YPd₂CuGa₂ (P3̄m1) was studied in GGA-PBEsol, where its mean atomic volume equals 16.6 A^3/atom.
Within HSE, SrAlInSnO6 (R3) is found to have a theoretical energy gap of 4.47 eV.
Within DSH, Bi2Te2O7 (C2/m) (+2% uniaxial strain along [100]) is found to have a theoretical energy gap of 4.52 eV.
Within MS-B86bl, Mg₄AsPN₆ (Cm) is found to have a m_e* of 0.33 m0.